Q: What does DFT-r2SCAN give for ZrO₂ with the monoclinic P21/c structure and dual cation substitution by Ge (3.12%) and Ti (3.12%) (zero external stress, random alloy modelled by one Zr₃₀GeTiO₆₄ SQS) (remark: not checked against measurements)?
A: The shortest edge length of the pseudo-cubic unit cell is 5.140 Å, the intermediate pseudocubic lattice parameter is 5.180 Å and the largest pseudocubic lattice parameter is 5.349 Å.

Task: estimate the ωB97M-V//ωB97X-D3(BJ) result for the gas-phase ion-pair formation e⁻ + SiHEt3 → SiHEt2⁺ + C2H5⁻ + e⁻ (remark: not checked against measurements).
Answer: thermochemical reaction threshold ΔE(0 K) 10.37 eV

Task: estimate the optB88-vdW//r2SCAN+rVV10 result for H2O adsorbed on a full inhibitor layer of bis(dimethylamino)dimethylsilane (bound by SiMe2(NMe2)2 + H* → SiC4H12N* + C2H7N; 3.1 per nm²) on a-Ta₂O₅ slab with 4.7 surface OH per nm² (1.27 nm² of surface per supercell) (remark: r2SCAN+rVV10 missed its lab check on layers' densities and losses; one patch of a glass that a learned potential made; the slab has a lower form).
Answer: ΔE_ads for the molecularly adsorbed state (negative = stable) -0.65 eV

Q: What does r2SCAN-D4//ωB97X-D3(BJ) give for the gas-phase dissociative ionization e⁻ + SiBr(NMe2) → Si(NMe2) + Br⁺ + 2 e⁻ (remark: not checked against measurements)?
A: The thermochemical reaction threshold ΔE(0 K) is 15.61 eV.

Q: What does RPA@PBEsol on r2SCAN+rVV10 geometries give for a bilayer of MoSSe (Se-Mo-S from the bottom) on WSe2 midway between AbA BcB and AbA CaC stacking (stacking written from the bottom layer up, anion sites capitalized, lattice mismatch fully accommodated by strain) (remark: not checked against measurements; sensitive to the layer spacing, which this method didn't relax)?
A: The relative stacking energy (AbA BcB set to zero) is 15.15 meV per unit cell.

Q: What does PBEsol on r2SCAN+rVV10 geometries give for a substrate-free SnO₂ film (tetragonal rutile, P42/mnm) with (110) orientation and 5 layers of cations (no adsorbates) (remark: not checked against measurements)?
A: The E_surf (mean of both faces) is 1.18 J m-2, the energy with the rutile-structured bulk (P42/mnm) taken as zero is 315.7 meV per cation and the magnitude of the vacuum-level step across the film is 0.00 eV.

Q: What does DFT-PBEsol give for cleavage through a sheet of Re on Co sites in the (0001) plane of Co in P63/mmc (4.78 Re per nm² or 1 per 4 primitive cells of the plane, neutral cell, cut between atomic planes 1.98 Å apart)?
A: The largest local moment μ_max for a cleavage gap opened by 2.2 Å without relaxation is 1.77 Bohr magnetons and the largest site magnetic moment with the two halves moved rigidly far apart is 1.76 Bohr magnetons.

Task: estimate the DFT-r2SCAN result for the P63mc phase of ZnO incorporating 1.2×10²¹ Si atoms per cm³ in place of 2.78% of its Zn atoms (periodic dopants in charge state q = 0, undoped lattice parameters from r2SCAN, w/o SOC) (remark: not checked against measurements).
Answer: free-electron-to-donor ratio n/ND 2

Task: estimate the r2SCAN+rVV10//rev-vdW-DF2 result for the reaction chain-C6* → CCCC* + C2* on Si-terminated CoSi2(111) (chain-C6: a chain of bare carbon atoms) (remark: not checked against measurements; the surface itself rearranges).
Answer: reaction energy relative to isolated adsorbed species, without coadsorbate interactions 0.24 eV

Task: estimate the DFT-r2SCAN result for a Ga atom (bonded to 4 O; 3.04 Å from the defect) at an O vacancy holding two H (charge +2; as one H on metal and a hydroxyl; the missing O was bonded to 2 In and 1 Ga; nearest metals Ga at 1.8 Å, In at 2.2 Å, In at 2.4 Å, Ga at 3.4 Å and Zn at 3.5 Å) in a-InGaZnO (In:Ga:Zn = 3:1:2) (remark: such values missed their lab check; a learned potential made the glass).
Answer: ⁷¹Ga quadrupolar coupling constant C_Q -17.1 MHz and quadrupole asymmetry parameter η 0.64

Task: estimate the HSE06-D3(BJ)//r2SCAN+rVV10 result for the etch step F2(g) → F (on a further Si and a further Si) + F (on the site's own Si), with the surface's Si-Si parted (the first reaction of F2 near the Si-Si dimer bond of (*Si)2(*SiF)SiF; biaxially strained by +2%) on Si(100)-(2×1), with one F on each dimer atom (1.23 nm² cell) (remark: its k-points omit Γ, so the gap may be too wide).
Answer: calculated initial thin-slab band gap including surface states 1.84 eV, E_HOMO (slab, before reaction, vs. vacuum) -7.25 eV, vacuum-aligned LUMO level of the starting slab -5.41 eV and calculated energy gap Eg of the thin slab with its surface states after reaction, before product desorption 1.46 eV

Q: What does DFT-r2SCAN give for SiO2 in P3121 (α-quartz structure, in tension along [2-1-10], other stresses relaxed) (remark: past the first instability in r2SCAN)?
A: The stiffness of the softest long-wavelength acoustic mode at a tensile strain of 35% is 16.7 GPa.

Task: estimate the B2GP-PLYP-D3(BJ)//ωB97X-D3(BJ) result for the gas-phase dissociation SiI(OMe)3 → Si(OMe)3 + I (remark: not checked against measurements).
Answer: bond cleavage energy at 0 K 3.60 eV

Task: estimate the DFT-r2SCAN result for an O atom (bonded to 2 In and 1 Ga; 3.94 Å from the defect) at an O vacancy (charge 0; the missing O was bonded to 1 In and 2 Ga; nearest metals Ga at 2.0 Å, In at 2.0 Å, Ga at 2.7 Å, Ga at 3.2 Å and In at 3.5 Å) in amorphous In-Ga oxide (In:Ga = 3:1) (remark: such values missed their lab check; a learned potential made the glass).
Answer: ¹⁷O C_Q 5.73 MHz and quadrupole asymmetry parameter η 0.31

Q: What does RPBE ΔSCF on r2SCAN+rVV10 geometries give for a C atom (bonded to H and 2 C, and to 2 Mo of the surface; one of 2 alike) of intact adsorbed (2,4-dimethylpentadienyl)(ethylcyclopentadienyl)ruthenium on clean Mo(110) surface (coverage = 0.89/nm2) (remark: not checked against measurements; partly dissociated, with a bond stretched by over 18%)?
A: The core-level C 1s binding-energy shift (relative to C bonded to H, 2 C and Ru in gaseous Ru(EtCp)(dmpd), 1.43, 1.43 and 2.19 Å from its heavy neighbours, after adding the adsorbate-free surface's work function) is -1.07 eV.

Q: What does HSE06 on r2SCAN+rVV10 geometries give for a free-standing (011) film of 3 cation layers cut from monoclinic (P21/c) ZrO2 (bare) (remark: not checked against measurements)?
A: The E_surf (mean of both faces) is 1.56 J m-2, the E − E(bulk monoclinic P21/c) is 1232.9 meV per cation and the magnitude of the vacuum-level step across the film is 0.70 eV.